Simulation summary

compound, space group, case, method, remark, result
a-In–Ga–Zn–O with cation ratio In:Ga:Zn = 2:2:1, -, "O atom (neighbours Zn at 1.89 Å (which has 4 O), In at 2.03 Å (5 O), In at 2.17 Å (6 O)), pristine, quenched model 6, 1 eV broadening, energies calibrated against the measured ZnO peak", r2SCAN with half a core hole, such values missed their lab check; a learned potential made the glass, rising-edge energy at 0.25 Mb in the O K-edge absorption spectrum 531.04 eV; center of gravity of the O K-edge absorption from 528 to 548 eV 538.50 eV; O K-edge XAS peak position (1st of 2 peaks) 533.1 eV; O K-edge XAS peak position (peak 2 of 2) 536.5 eV
the reaction cyclo[CCCHCHCHCH]* → CCHCHCHCHC* on Pt(111), -, -, r2SCAN+rVV10//rev-vdW-DF2, the same calculation in rev-vdW-DF2 missed its lab check, activation barrier relative to the adsorbed reactant 1.31 eV
the reaction SiHCl3* → SiHCl2* + Cl* on Si-terminated tetragonal MoSi2(112) precovered with 3.6 (Cp) per nm², -, 1.65 nm² cell, rev-vdW-DF2, "this method missed its lab check on clean surfaces' barriers; the barrier may be too high, as the path starts above the reactants' lowest state; the layer rearranges into a higher form than its reference, and a lower one may exist; the search may have missed a lower arrangement of the layer; DFT didn't follow the whole path; the clean surface's cell may differ in width", "transition-state energy relative to that on the clean surface, both referenced to the gas phase 1.30 eV"
niobium nitride (NbN), "P6̄m2, hexagonal", "vacancy-mediated Zr diffusion, substitutional on the Nb site, paired with V_Nb", PBEsol on r2SCAN geometries, the same calculation in r2SCAN missed its lab check, diffusion activation energy at constant vacancy concentration 2.79 eV
amorphous indium-zinc oxide (5:1 In:Zn), -, "O atom (bonded to 3 In; 3.96 Å from the defect) at an O vacancy (charge +2; the missing O was bonded to 4 In; nearest metals In at 2.2 Å, In at 2.2 Å, In at 2.4 Å, In at 2.4 Å and In at 3.0 Å)", DFT (r2SCAN), such values missed their lab check; a learned potential made the glass, NQCC C_Q for ¹⁷O 5.99 MHz; quadrupolar asymmetry 0.23
tantalum nitride (TaN), "P6̄m2, hexagonal", "free-standing (0001) slab, 1.3 nm thick,, 9 atomic layers, Ta-terminated on both sides, ordered F adlayer of 6.7 atoms/nm² on the top surface", PBEsol + non-self-consistent spin-orbit coupling on rescaled r2SCAN geometries, a slightly lower magnetic state may exist, N(EF) per atom of the conductor 0.205 states/(eV atom)
HfO₂ in the tetragonal P42/nmc phase with 3.12% barium and 6.25% tantalum substitution on the cation sublattice, -, "fully relaxed Hf₂₉Ta₂BaO₆₄ supercell, one special quasi-random structure", DFT (PBEsol), "not checked against measurements; the tetragonal cell is distorted, and is tetragonal only on average", theoretical band-gap energy (counting any defect levels) 3.76 eV
Ru, P63/mmc, "solute Mn on the (0001) surface, unreconstructed, with the A step (close-packed, with a square microfacet), on the vicinal (01-19) surface with terraces 10.5 Å wide on average, between A and B steps in turn, one Mn per 8.1 Å of step", DFT (PBEsol), the same calculation in r2SCAN+rVV10 missed its lab check, "step binding energy (most stable step site vs. most stable terrace site, positive if the step is favored) 0.24 eV; change in step formation energy per unit length when Mn moves from a terrace site to a step site -30 meV/Å; log10 of the step-to-terrace site occupancy ratio (most stable site of each, dilute Boltzmann estimate at 25 °C) 4.0; log10 of the step-to-terrace site occupancy ratio (most stable site of each, dilute Boltzmann estimate at 200 °C) 2.5; log10 of the step-to-terrace site occupancy ratio (most stable site of each, dilute Boltzmann estimate at 400 °C) 1.8"
magnesium zinc oxide (MgZnO₂), "Pmc2₁, orthorhombic", "interstitial Co atom (Coᵢ), ordered phase of the alloy", DFT (r2SCAN), a lower state may be missing, "unpaired-spin count for q = +2 3; unpaired-spin count for q = +1 2; unpaired-spin count for q = 0 1; Co site-projected magnetic moment inside the PAW augmentation sphere, defect charge +2 2.61 μ_B; Co site-projected magnetic moment inside the PAW augmentation sphere, defect charge +1 1.87 μ_B; Co site-projected magnetic moment inside the PAW augmentation sphere, defect charge 0 1.11 μ_B"
adsorbate-free In₂O₃(111) (bixbyite), -, "ligand transfer O* + SOF2 → O-SOF* + F*, which hands F to a top In atom (originally bonded to 5 O), simulation cell with a 1.78 nm² cross-section parallel to the surface", transition-state theory on RPBE//r2SCAN+rVV10, not checked against measurements; a higher saddle may lie on the way, "log10 of the rate per vacant site in s⁻¹ for barrier crossing from the gas phase, 1 Torr and 150 °C -11.3; log10 of the rate per vacant site in s⁻¹ for barrier crossing from the gas phase, 1 Torr and 250 °C -9.0; log10 of the rate per vacant site in s⁻¹ for barrier crossing from the gas phase, 1 Torr and 350 °C -7.4"
the reactant complex of the gas-phase abstraction Ir(acac)3 + CH3 → Ir(CH3C(O)CHC(CH2)O)(acac)2 + CH4, -, doublet; acac: acetylacetonate, ωB97M-V//ωB97X-D3(BJ), not checked against measurements, enthalpy relative to the separated reactants at 298 K -8.2 kJ/mol
Zr₂Al₂O₇ (amorphous), -, "reaction Al-O + HCl → Al-Cl + H-O of one molecule with one Al-O bond, for one 1.85 Å Al–O bond chosen for a low-energy transition state, attacked Al bonded to 5 O, leaving O bonded to 1 Al and 3 Zr at 91°, 101° and 110° to that bond", PBE0-D3(BJ) on r2SCAN+rVV10 geometries, a learned potential made the glass, theoretical E_LUMO − E_HOMO at Γ for the starting cell without the molecule 5.81 eV
second TS in the aqueous In-As bond-breaking reaction between HF and the In(OH)₂(H₂O)-AsH₂ cluster model of InAs, -, "6 further explicit waters, etchant at 1 mol/L, a path on which the metal first binds the new group; at this point: In-F forms", B3LYP-D4/C-PCM, -, indium–arsenic separation along the bond to the leaving group 2.650 Å; imaginary frequency magnitude 89 cm^-1; interatomic distance r(In-F) for the developing bond 2.953 Å; entering group–reaction centre–leaving group angle 72 degrees
V at the bcc Mo Σ19 (116)[11̄0] symmetric tilt boundary, -, "Mo substitutional site, 3.7 Å off the boundary plane, 1 solute/0.61 nm²", DFT (r2SCAN), this method missed its lab check, segregation energy ΔE_seg from a bulk Mo substitutional site (negative if bound) 0.07 eV
cubic O₃Y₂, -, "N-H pair (N_O–Hᵢ), charge -1, spin 1/2, about C1 symmetry, nucleus: N with 1 H at 1.03 Å and 4 Y at 2.32 to 2.43 Å, part of the defect, 2.43 Å from the atom with the most spin", hybrid DFT (HSE06), this charge is never the stable one, ¹⁴N isotropic hyperfine coupling constant 3.09 MHz; dipolar hyperfine coupling T of ¹⁴N (A∥ = A_iso + 2T) 0.23 MHz; ¹⁴N nuclear quadrupole coupling constant 2.70 MHz; η_EFG 0.48; atomic spin population (Voronoi partitioning) 0.005 electrons; spin-up minus spin-down s occupation in the atom's PAW sphere 0.001 electrons
a-In–Ga–Zn–O with cation ratio In:Ga:Zn = 1:1:4, -, "O atom (neighbours Ga at 1.86 Å (which has 4 O), Zn at 2.07 Å (5 O), Zn at 2.09 Å (4 O), In at 2.25 Å (5 O)), non-defective cell, melt-quench realization 5", r2SCAN ΔSCF, not checked against measurements; a learned potential made the glass, core-electron binding energy shift ΔCEBE of O 1s from the O mean in the defect-free film -0.09 eV